reaction BHF(g) → BH(g) + F(g) by B2GP-PLYP-D3(BJ)//ωB97X-D3(BJ) (remark: not checked against measurements) → bond dissociation energy at 0 K 6.43 eV
adsorbate-free Mo (110) facet, surface Mo atom (bonded to H and 10 Mo; level with the adsorbate-free surface's top heavy atom; one of 2 alike) beside the adsorbed product of the step BH3 → BH2* + H*, coverage = 0.89/nm2 by RPBE ΔSCF on r2SCAN+rVV10 geometries (remark: its lab check passed, but had no case like this; the product may have lower forms) → binding energy of the Mo 3d5/2 photoemission line (zero at the Fermi level, calibrated using one measured line) 227.71 eV, ΔE_B(Mo 3d5/2) relative to the substrate line -0.19 eV